DFT results

Crystal & Case & Functional & Mean Bader charge of Y [e] & Mean Bader charge of Zr [e] & Mean Bader charge of O [e] \\
\hline
vacancy-compensated Y-doped ZrO2 (monoclinic, P21/c) with 6.25% Y on cation sites and 1.56% vacancies on O sites & epitaxially strained to the (001) plane of the polar phase at -1% biaxial strain, in its own lowest-energy orientation, single Zr30Y2O63 SQS & r²SCAN+rVV10 & 2.24 & 2.67 & -1.34 \\